DFT results

According to DD-r2SCAN, rhodium substituting for indium (Rh_{In}) in bixbyite indium sesquioxide (Ia3̄, no. 206) (on the In site with 6 O neighbours at a mean 2.18 Å, net spin 2 μB at charge +2 and 1 μB at charge +1) (remark: such values missed their lab check) has an E(q = +2, R_eq of q = +1) − E(q = +2, R_eq of q = +2) of 0.73 eV, a Huang–Rhys factor in charge state +2, starting from the geometry of charge state +1 of 17, an effective phonon energy at charge +2, +2/+1 configuration coordinate of 35 meV, an E(q = +1, R_eq of q = +2) − E(q = +1, R_eq of q = +1) of 0.90 eV, a Huang–Rhys factor in charge state +1, starting from the geometry of charge state +2 of 21 and an effective phonon energy at charge +1, +2/+1 configuration coordinate of 37 meV. According to HSE, an antimony–zinc defect pair (Sb_{Si}–Zn_{Si}) in diamond cubic elemental silicon (Fd3̄m, no. 227) (net spin 1 μB at charge 0 and 0 μB at charge -1) (remark: such values missed their lab check) has an E(q = 0, R_eq of q = -1) − E(q = 0, R_eq of q = 0) of 0.09 eV, a Huang–Rhys factor in charge state 0, starting from the geometry of charge state -1 of 4.1, an effective phonon energy at charge 0, 0/-1 configuration coordinate of 22 meV, an E(q = -1, R_eq of q = 0) − E(q = -1, R_eq of q = -1) of 0.14 eV, a Huang–Rhys factor in charge state -1, starting from the geometry of charge state 0 of 5.3 and an effective phonon energy at charge -1, 0/-1 configuration coordinate of 26 meV. At the HSE level, an oxygen–oxygen defect pair (O_{N}–Oᵢ) in beta-trisilicon tetranitride (on the N site with 3 Si neighbours at a mean 1.73 Å, net spin 1 μB at charge 0 and 0 μB at charge -1) (remark: from an extrapolated curve; such values missed their lab check) shows an E(q = 0, R_eq of q = -1) − E(q = 0, R_eq of q = 0) of 1.46 eV and a Huang–Rhys factor in charge state 0, starting from the geometry of charge state -1 of 33. At the r²SCAN level, a sulfur–carbon defect pair (S_{C}–Cᵢ) in 4H-carborundum (on the hexagonal site of C, net spin 0 μB at charge +2 and 1 μB at charge +1) (remark: it has rearranged away from the named sites; the pair isn't bound at some charges; such values missed their lab check) shows an E(q = +2, R_eq of q = +1) − E(q = +2, R_eq of q = +2) of 0.97 eV, a Huang–Rhys factor in charge state +2, starting from the geometry of charge state +1 of 20, an effective phonon energy at charge +2, +2/+1 configuration coordinate of 45 meV, an E(q = +1, R_eq of q = +2) − E(q = +1, R_eq of q = +1) of 0.48 eV, a Huang–Rhys factor in charge state +1, starting from the geometry of charge state +2 of 7.9 and an effective phonon energy at charge +1, +2/+1 configuration coordinate of 55 meV. At the r²SCAN level, a carbon–phosphorus defect pair (C_{O}–P_{Si}) in α-quartz silicon dioxide (net spin 1 μB at charge 0 and 0 μB at charge -1) (remark: such values missed their lab check) shows an E(q = 0, R_eq of q = -1) − E(q = 0, R_eq of q = 0) of 1.21 eV, a Huang–Rhys factor in charge state 0, starting from the geometry of charge state -1 of 22, an effective phonon energy at charge 0, 0/-1 configuration coordinate of 47 meV, an E(q = -1, R_eq of q = 0) − E(q = -1, R_eq of q = -1) of 1.22 eV, a Huang–Rhys factor in charge state -1, starting from the geometry of charge state 0 of 21 and an effective phonon energy at charge -1, 0/-1 configuration coordinate of 48 meV. According to HSE, a phosphorus–fluorine defect pair (P_{N}–Fᵢ) in hexagonal gallium(III) nitride (net spin 0 μB at charge +3 and 1 μB at charge +2, in a metastable form at charge +2) (remark: it has rearranged away from the named sites; one charge is never the lowest (negative U); such values missed their lab check) has an E(q = +3, R_eq of q = +2) − E(q = +3, R_eq of q = +3) of 1.15 eV, a Huang–Rhys factor in charge state +3, starting from the geometry of charge state +2 of 47, an effective phonon energy at charge +3, +3/+2 configuration coordinate of 22 meV, an effective phonon energy at charge +2, +3/+2 configuration coordinate of 24 meV and a spectral width of the emission at T = 0 K (h⁺ capture, initial q = +2) of 0.44 eV. At the DD-r2SCAN level, a nitrogen–vacancy defect pair (N_{O}–V_{O}) in monoclinic hafnium dioxide (P2₁/c, no. 14) (on the O site with 4 Hf neighbours at a mean 2.20 Å and the O site with 3 Hf neighbours at a mean 2.08 Å, net spin 1 μB at charge 0 and 0 μB at charge -1, in a metastable form at charge -1) (remark: such values missed their lab check) shows an E(q = 0, R_eq of q = -1) − E(q = 0, R_eq of q = 0) of 1.06 eV, a Huang–Rhys factor in charge state 0, starting from the geometry of charge state -1 of 34, an effective phonon energy at charge 0, 0/-1 configuration coordinate of 25 meV, an E(q = -1, R_eq of q = 0) − E(q = -1, R_eq of q = -1) of 0.98 eV, a Huang–Rhys factor in charge state -1, starting from the geometry of charge state 0 of 32 and an effective phonon energy at charge -1, 0/-1 configuration coordinate of 24 meV. At the HSE level, technetium substituting for titanium (Tc_{Ti}) in rutile (titania) (net spin 2 μB at charge -1 and 3 μB at charge -2) (remark: depends on the cell's size; such values missed their lab check) shows an E(q = -1, R_eq of q = -2) − E(q = -1, R_eq of q = -1) of 0.90 eV, a Huang–Rhys factor in charge state -1, starting from the geometry of charge state -2 of 23, an effective phonon energy at charge -1, -1/-2 configuration coordinate of 31 meV and an effective phonon energy at charge -2, -1/-2 configuration coordinate of 28 meV.